{"compound": "tetragonal V₃Au₂", "space_group": "I4/mmm", "system": "(1 1 0) surface plane, film thickness 8.6 Å", "method": "LDA", "density of states within about 0.2 eV of the Fermi energy [states/eV per atom]": 0.785}